Simulation summary

formula  symmetry  functional  result
tetragonal Cu₂BeGeS₄  #82  r2SCANh  computed Eg^dir 2.24 eV; computed Eg^SOC 2.09 eV; D_calc 4.09 g/cm^3; energy relative to competing phases -12 meV atom⁻¹
orthorhombic Hf₅C₄N  #71  DFT-r2SCAN  formation energy -1.32 eV/atom